At the LDA level, a neutral scandium monovacancy (site 1 of 3) in Sc2YN3 [No. 12] (24-atom cell, from the pure elements) (remark: doubtful: it includes the strain energy of another functional's geometry) shows a defect formation energy of 10.68 eV.
According to LDA, Mo4S3TeSe4 [No. 6] has a hole mass (harmonic mean over directions) of 1.072 m_e and an energy of mixing from Mo4S3Te5 and Mo4S3Se5 in the Pm structure of 10.26 meV/atom.